Calculated properties

With PBE, we obtain for Ta2O5 (Cm) (under uniaxial strain of -1.6% in the [001] direction) a cell parameter a of 12.75 Å, a cell length b of 7.073 Å, a c of 7.094 Å, a density of 8.034 g/cm³, a nearest-neighbor distance averaged over all atoms of 1.947 Å and a minimum first-shell coordination distance d_min of Ta of 1.866 Å. In the lab, unstrained Ta2O5 (rhombic) shows a density of 8.2 g/cm³.

With PBE, we obtain for Co3RuSi8 (Cmmm) ((001) biaxial strain, ε = -0.75%) a near-Fermi-level density of states (DOS, window half-width ≈ 0.4 eV) of 0.397 states/eV per atom.

With PBE, we obtain for ZrGeO4 (P2/c) (at the lattice parameters of ZrTiO4) a calculated smallest direct gap of 3.187 eV.

With PBEsol, we obtain for Pt4MgNa (P-6) a density of 14.85 g/cm³, a nearest-neighbor distance averaged over all atoms of 2.755 Å, a cell parameter a of 4.801 Å, a c of 4.636 Å and an average nearest-neighbor distance at the 12-coordinate Na site of 2.804 Å.

With vdW-DF-cx, we obtain for PbZnS2 (P-6m2) a hole effective mass (harmonic mean over directions) of 1.145 m₀.

With PBE+U, we obtain for GdRuB4 (Pbam) a V/N of 10.4 Å^3/atom.

With PBE0@PBE, we obtain for zincite (ZnO) (under uniaxial strain of -1% in the [0001] direction) a calculated smallest direct gap of 3.195 eV. Experimentally, unstrained ZnO (adamantine, P63mc) has a band gap of 3.3 eV (300 K).

With PBEsol, we obtain for Ca3Pb (Pm-3m) an average band velocity magnitude at EF of 2.458 10⁵ m/s.

Calculations on a 2D sheet of Sn3TiS7Se with PBE yield an electron affinity (EA) of 5.95 eV.

Calculations on MgZn4O5 (R3m) with PBE+D3(BJ) yield a V/N of 12.2 Å^3/atom.

Calculations on CoLiOSe (R3m) with PET-OMat-S (machine-learned potential) yield a C11 of 179.9 GPa, a C12 of 62.94 GPa, a C13 of 8.27 GPa, a C33 of 37.88 GPa and a C44 of -14.50 GPa.

With r2SCAN, we obtain for 4H-SiC a calculated energy band gap of 2.59 eV. When SiC (P63mc) is measured, the band gap is 3.3 eV (4H).

Calculations on ZnGaScO4 (R3m) with PBEsol yield a V/N of 11.3 Å^3/atom.

Calculations on Ni2PdIrSi4 (Pm) with r²SCAN+rVV10 (remark: doubtful: it includes the strain energy of another functional's geometry) yield an E_f of -0.54 eV atom⁻¹.

Calculations on cubic BaTiO3 (Pm-3m) (+5.4% shear strain between [110] and [001]) with LDA yield an energy difference ΔE with respect to the unstrained lattice of 14.88 meV atom⁻¹ and a shear stress σs of 7.183 GPa.

Calculations on WC-type MoN with PW91 yield a near-Fermi-level density of states (DOS, window half-width ≈ 0.2 eV) of 0.561 states/eV per atom and an average band velocity magnitude at EF of 6.131 10⁵ m/s.